Computed values

| formula | system | theory | remark | ΔE‡ relative to the adsorbed reactants [eV] | saddle-point energy relative to the reactant asymptote [eV] | backward activation energy from the adsorbed product complex [eV] |
|---|---|---|---|---|---|---|
| α-cristobalite SiO2(101) with a single-silanol density of 4.9 nm⁻² | reaction Al-O-H* + InMe3 → Al-O-InMe2* + CH4 (next cycle's ligand exchange; following O-H* + AlMe3 → O-AlMe2* + CH4 and then O-AlMe2* + H2O → O-AlMe(OH)* + CH4 and then O-AlMe(OH)* + H2O → O-Al(OH)2* + CH4; the grafted Al is bonded to one O and one OH of the surface), A_cell = 1.63 nm² | HSE06-D3(BJ)//r2SCAN+rVV10 | r2SCAN+rVV10 missed its lab check on barriers; the reference surface relaxed to a lower form; the starting fragment isn't quite the equation's | 0.47 | -0.66 | 1.54 |